Computed values

Crystal & Symmetry & System & Theory & Remark & ΔHf [eV/atom] & measured \\
\hline
Zr0.25Sc0.75Ge2 & Cmcm & random alloy & r²SCAN & - & -0.6 & - \\
Mg-Bi compound MgBi2 & Cmcm & - & r2SCAN+rVV10 & - & 0.0 & - \\
tantalum vanadium oxide Ta3VO8 & Cm & - & r²SCAN & - & -2.9 & - \\
europium platinum silicide EuPt2Si2 & P4/nmm & - & r²SCAN & - & -1.1 & - \\
Cu1.25In0.75O & Pn-3m & random alloy & r²SCAN & The cell didn't keep the structure that is given, since its atoms moved up to 2.3 Å from their sites and it was strained by 8%, so its values are those of a distorted form & -0.5 & - \\
O6Se2Ti & R3 & - & r2SCAN+rVV10 & - & -1.6 & - \\
ZnSe0.745S0.255 & F-43m & random alloy & r²SCAN & - & -0.9 & - \\
hexagonal La(OH)3 & P63/m & - & r²SCAN & - & -2.1 & formation enthalpy = -1410 kJ/mol (298.15 K) \\
Rh0.25Hf0.75Sn & P213 & random alloy & r²SCAN & - & -0.3 & - \\
Mg0.875Cr0.125S & Fm-3m & random alloy & r²SCAN & - & -1.6 & - \\
sodium gadolinium sulfide & R-3m & - & r²SCAN & - & -2.1 & - \\
GeS4Sr2 & P21/m & - & r2SCAN+rVV10 & - & -1.7 & - \\
Hf0.733Zr0.267S3 & P21/m & random alloy & r2SCAN+rVV10 & - & -1.4 & - \\
scandium rhodium silicide ScRhSi & Pnma & - & r²SCAN & - & -1.2 & - \\
Pt3Ge0.75Al0.25 & I4/mcm & random alloy & r²SCAN & The cell didn't keep the structure that is given, since the atoms of one kind of site moved 0.17 Å together, so its values are those of a distorted form & -0.4 & - \\
ScGe0.233Si0.767 & Cmcm & random alloy & r²SCAN & - & -0.9 & - \\
barium gadolinium oxide Ba2Gd2O5 & P4mm & - & r²SCAN & - & -3.2 & - \\
olivine-type CaGeMgO4 & - & - & r²SCAN & - & -2.7 & - \\
Ba0.75Ca0.25WO4 & I41/a & random alloy & r²SCAN & - & -2.9 & - \\
alpha-MnAs & P63/mmc & - & r²SCAN & - & -0.4 & formation enthalpy = -59 kJ/mol (single crystal, 298.15 K) \\
In3Te2Se2 & R-3m & random alloy & r2SCAN+rVV10 & - & -0.5 & - \\
Ca0.25Sc0.75Cu2Si2 & I4/mmm & random alloy & r²SCAN & - & -0.5 & - \\
strontium calcium nitride SrCaN & R3m & - & r2SCAN+rVV10 & - & -0.8 & - \\
W-Al compound WAl12 & Im-3 & - & r²SCAN & - & -0.1 & - \\
silver zinc gallium telluride AgZnGaTe3 & Cm & - & r2SCAN+rVV10 & - & -0.4 & - \\
V0.5Ni0.5B & Cmcm & random alloy & r²SCAN & - & -0.5 & - \\
Sr2V0.75Cr0.25O4 & I4/mmm & random alloy & r2SCAN+U & - & -3.0 & - \\
Pb0.75Rh0.25O2 & P42/mnm & random alloy & r²SCAN & - & -0.9 & - \\
AlC3Ta4 MAX phase & - & - & r²SCAN & - & -0.7 & - \\
cadmium iodide CdI & P-3m1 & - & r2SCAN+rVV10 & - & -0.5 & - \\
La0.25Mg0.75CoGe & P4/nmm & random alloy & r²SCAN & - & -0.3 & - \\
titanium tantalum carbide Ti5TaC6 & C2/m & - & r²SCAN & - & -1.0 & - \\